Computed values

With optB88-vdW, we obtain for a neutral Sn vacancy in SnSi6 in C2/m (42-atom cell, Sn-rich) (remark: doubtful: it includes the strain energy of another functional's geometry) an E_f of 2.55 eV.
Calculations on a neutral missing indium atom (14-fold site) in Rh₂In₅ in C2/m (Rh-rich environment, 28 atoms per supercell) with r2SCAN+D3(BJ)-ATM (remark: doubtful: it includes the strain energy of another functional's geometry) yield an E_f of 0.85 eV.
Calculations on a neutral missing vanadium atom (next to 3 C and 3 N) in Nb₂VCN₂ in P3m1 (supercell size: 48 atoms, reference: pure elements) with PET-OMat-S (machine-learned potential) yield an E_f of 3.56 eV.
Calculations on a neutral H interstitial in Ti6NbMoC4 in R3m (24-atom cell, from the pure elements) with WC (remark: doubtful: it includes the strain energy of another functional's geometry) yield an E_f of -1.09 eV.